Computed values

compound & symmetry & functional & remark & result \\
\hline
BaAgInSn2 & I4mm & DFT (r2SCAN) & - & unscreened plasma energy of free electrons 5.41 eV; least unscreened plasma energy over polarisations 3.55 eV; lowest plasmon 10.83 eV; plasmonic quality −ε1/ε2 at 633 nm 0.08; sunlight absorbed by an opaque piece 38 %; daylight through a 10 nm film 27 % \\
DyNi4P2 & P42/mnm & DFT (r2SCAN) & - & volume 12.7 Å³/atom \\
Ti5Zn2Sn & I4/mmm & DFT (r2SCAN) & metallic, and in good metals electrons carry most of the heat & bulk over shear modulus 1.93; longitudinal sound speed 5.67 km/s; transverse sound speed 3.14 km/s; mean sound speed 3.50 km/s; Debye temperature 407 K; minimum lattice thermal conductivity 1.0 W/(m K) \\
Cu3FeS4 & I-42m & DFT (r2SCAN) & metallic, and in good metals electrons carry most of the heat & electronic thermal conductivity by Wiedemann Franz at 300 K (PBEsol) 12 W/(m K); bulk over shear modulus 3.89; longitudinal sound speed 5.10 km/s; transverse sound speed 2.23 km/s; mean sound speed 2.52 km/s; Debye temperature 288 K; minimum lattice thermal conductivity 0.79 W/(m K) \\
BiHgI & C2/m & r2SCAN+rVV10 & - & energy of formation -0.21 eV/atom \\
Cu2GaBS4 & I-4 & r2SCAN shifted to the HSE06 gap & - & refractive index at long wavelengths 2.61; electronic permittivity 6.83; refractive index at 589 nm 2.77; birefringence at long wavelengths 0.008; birefringence at 589 nm 0.004; Abbe number 13 \\
PuH2Cl8 & P-1 & r2SCAN+rVV10 & - & magnetisation 0.086 T \\
C4H6N4O2 & Cmcm & r2SCAN+rVV10 & - & electron mass (along a) 1.6 m_e; electron mass (along c) 2.2 m_e; electron mass (along b) 2.3 m_e \\
BaNi2P2 & I4/mmm & DFT (r2SCAN) & - & interband ε2 (0.5 eV) 38; interband ε2 (0.75 eV) 20; interband ε2 (1 eV) 10; interband ε2 (1.25 eV) 6.9; interband ε2 (1.5 eV) 7.8; interband ε2 (2 eV) 5.1 \\
Han purple (BaCuSi2O6) & I4/mmm & DFT (r2SCAN) & - & shear modulus 31.5 GPa; Young's modulus 84.3 GPa; Poisson ratio 0.34; density 4.22 g/cm³; hydrostatic bulk modulus 74.5 GPa; universal anisotropy index 5.2 \\
Na2LiBN2 & C2/m & DFT (r2SCAN) & - & calculated band gap 2.44 eV \\
Ba2PdUS5 & Cmc21 & r2SCAN+rVV10 & - & nearest neighbours (Pd–S) 2.33 Å; nearest neighbours (U–S) 2.60 Å; nearest neighbours (Ba–S) 3.06 Å \\
Ru5Ga4Ge & P4/mmm & DFT (r2SCAN) & - & wavelength (dip in reflectance) 620 nm; reflectance (dip in reflectance) 28 % \\
La2PdSn4 & Amm2 & DFT (r2SCAN) & - & interband ε2 (0.5 eV) 47; interband ε2 (0.75 eV) 25; interband ε2 (1 eV) 22; interband ε2 (1.25 eV) 20; interband ε2 (1.5 eV) 23; interband ε2 (2 eV) 20 \\
La5In2Bi2 & Cmce & r2SCAN+rVV10 & - & states at the Fermi level per eV per atom of its element (La 5d) 1.03; states at the Fermi level per eV per atom of its element (La 4f) 0.063; states at the Fermi level per eV per atom of its element (In 5s) 0.011; states at the Fermi level per eV per atom of its element (In 5p) 0.25; states at the Fermi level per eV per atom of its element (Bi 6s) 0.007; states at the Fermi level per eV per atom of its element (Bi 6p) 0.047 \\
Mn3WO6 & R3 & r2SCAN+U & - & elastic constant (C15) -4.7 GPa \\
NiCu5Zn2 & P4/mmm & DFT (r2SCAN) & - & volume 11.7 Å³/atom \\
CaIr3Ge2 & P6/mmm & DFT (r2SCAN) & - & energy of formation -0.56 eV/atom \\
Be3(PO4)2·2H2O & C2/c & DFT (r2SCAN) & - & elastic constant (C46) -1.5 GPa \\
Ni5PdGa2 & Pbam & DFT (r2SCAN) & - & states at the Fermi level 0.55 per eV per atom \\
Na2Mn(SO4)2 & C2/c & r2SCAN+U & - & elastic constant (C46) -5.2 GPa \\
BaPu2Se4 & Cmcm & r2SCAN+rVV10 & - & electrons per atom (filled shells, Ba 5p) 6.0; band centre from the valence band top (filled shells, Ba 5p) -12.98 eV; electrons per atom (filled shells, Pu 6d) 2.0; electrons per atom (filled shells, Pu 5f) 5.3; band centre from the valence band top (filled shells, Pu 5f) -0.63 eV; electrons per atom (filled shells, Se 4p) 4.7 \\
AgF2 & Cmce & r2SCAN+rVV10 & - & mean electron mass 1.90 m_e \\
Cs4SrGe3Se9 & R3 & r2SCAN+rVV10 & - & field gradient Vzz (Sr) -0.39 ×10²¹ V/m²; field gradient's asymmetry (Sr) 0.00; quadrupole coupling size (Sr) 2.87 MHz; highest NQR line (Sr) 0.479 MHz; field gradient Vzz (Ge) -5.69 ×10²¹ V/m²; field gradient's asymmetry (Ge) 0.96 \\